DFT results

Task: estimate the rev-vdW-DF2//r2SCAN+rVV10 result for 2,3-dimethyl-1,3-butadiene adsorbed on α-cristobalite SiO2(101) with 4.9 single silanols per nm² (non-dissociative adsorption, θ = 0.61 nm⁻²) (remark: the same calculation in r2SCAN+rVV10 missed its lab check).
Answer: E_slab+ads − E_slab − E_ads,free -0.55 eV

Q: What does harmonic transition-state theory on optB88-vdW//rev-vdW-DF2 give for SiH3Br(a) → SiH2Br(a) + H(a) on the W(110) facet (remark: the same calculation in rev-vdW-DF2 missed its lab check on barriers; it probably has a faster way to split)?
A: The log10 of the forward rate coefficient in s⁻¹ at 200 °C is 12.9, the log10 of the forward rate coefficient in s⁻¹ at 300 °C is 12.9, the log10 of the forward rate coefficient in s⁻¹ at 400 °C is 12.9, the log10 kb (s⁻¹ per site, unit coverages) at 300 °C is 9.4 and the reactive sticking coefficient at 300 °C (log10) is 0.0.

Task: estimate the a collision-limit estimate on ωB97M-V//PBE0-D3(BJ) result for the gas-phase reaction [Ga(NEtMe)]2 → 2 Ga(NEtMe) (remark: not checked against measurements).
Answer: log10 of the upper limit to the high-pressure-limit rate constant (s⁻¹) at 200 °C 10.0, log10 of the upper limit to the high-pressure-limit rate constant (s⁻¹) at 300 °C 11.7 and log10 of the upper limit to the high-pressure-limit rate constant (s⁻¹) at 400 °C 12.8

Task: estimate the scalar-relativistic MP2 result for an isolated Be⁰–Mn⁰ atom pair (ΔE = E_pair − ΣE_atom, lowest electronic state identified) (remark: not checked against measurements).
Answer: energy relative to the separated atoms at R = 0.8 Å 47.83 eV, energy relative to the separated atoms at R = 0.9 Å 28.83 eV, energy relative to the separated atoms at R = 1 Å 18.17 eV, energy relative to the separated atoms at R = 1.1 Å 12.36 eV, energy relative to the separated atoms at R = 1.2 Å 9.227 eV and energy relative to the separated atoms at R = 1.5 Å 4.691 eV